Hf2Ga3 (Cmcm, no. 63) was studied in MS-PBEl, where its energy of formation equals -0.46 eV/atom.
LuAuSi (P-6m2) (+1.5% uniaxial strain along [0001]) was studied in HSE06 hybrid DFT, where its density of states within about 0.2 eV of the Fermi level equals 0.194 states/eV per atom.
Within PET-MAD-S 1.6+D3(BJ) (machine-learned potential), NaK3ZrSe2S2 (Cmm2, no. 35) (remark: without LO-TO splitting) is found to have a top optical phonon of 409 cm-1.
Nb2PtNi3 (Pmm2, no. 25) was studied in r2SCAN meta-GGA, where its density of states within about 0.2 eV of the Fermi level equals 0.671 states/eV per atom.
Sr2Mn2CP2 (C2/m, no. 12) was studied in r2SCAN meta-GGA (remark: doubtful: the average over energy may be far from the value at the Fermi level itself, and can even change the other way), where its density of states within about 0.2 eV of the Fermi level equals 0.605 states/eV per atom.
CsMg3ZnPAs2 (Pmm2, no. 25) (biaxially strained by -1% in the (010) plane) was studied in HSE06 hybrid DFT, where its onset of strong absorption (10 per μm) equals 2.965 eV, its reflectance at 589 nm equals 25.52 %, its refractive index at 589 nm equals 3.039, its extinction coefficient at 589 nm equals 0.096, its refractive index at 193 nm equals 1.327 and its extinction coefficient at 193 nm equals 2.230.
Cs2MgZnP2 (P-4m2, no. 115) was studied in r2SCAN meta-GGA (remark: doubtful), where its hole mass (harmonic mean over directions) equals 0.439 m_e.
Within r2SCAN meta-GGA, Cd2LaInSi (I4mm) (remark: doubtful) is found to have a lattice constant c of 11.85 Å.
Within r2SCAN meta-GGA, Mg4CdZnS6 (P2/m, no. 10) is found to have a volume of 17.9 Å³/atom.
Within rev-vdW-DF2, TiPt2S2Se4 (P3m1, no. 156) is found to have a density of states within about 0.2 eV of the Fermi level of 0.238 states/eV per atom.
Within DFT (PBEsol), VCr5RhNi (Pmm2) is found to have a net moment of 0.08 μB/atom.
PtPd3Ge2Si2 (P4mm) was studied in PET-OMat-S (machine-learned potential), where its energy of formation equals -0.47 eV/atom.